| Compound | Case | Theory | Remark | Quadrupole coupling C_Q of ¹⁷O [MHz] |
|---|---|---|---|---|
| amorphous InGaZnO₄ cooled from the melt at 3 K/ps | O atom (bonded to 2 In and 1 Zn; 3.64 Å from the defect) at an O vacancy (charge +2; the missing O was bonded to 2 Ga and 1 Zn; nearest metals Ga at 1.9 Å, Ga at 2.0 Å, Zn at 2.7 Å, Zn at 2.8 Å and Zn at 3.2 Å) | HSE06 on r2SCAN geometries | such values missed their lab check; a learned potential made the glass | 5.05 |